* rhombohedral LaMg3Sb3 in R-3: HSE06 calculated bandgap 1.14 eV
* tetragonal IrSc4Zn3 in P4/mmm: r2SCAN calculated bandgap 0.00 eV
* trigonal DyK3O8V2 in P-3m1: HSE06 (remark: 4f levels left out) calculated bandgap 4.98 eV
* Mg2InMoO6 in P1: HSE06 calculated bandgap 1.65 eV
* FeRh2Pt in Pmm2: HSE06 calculated bandgap 0.00 eV
* tetragonal AlCuPt6 in P4/mmm: r2SCAN calculated bandgap 0.00 eV
* orthorhombic RbF·H2O in Pnma: r2SCAN calculated bandgap 6.30 eV
* K3LiHg2F9 in P-3m1: HSE06 calculated bandgap 0.00 eV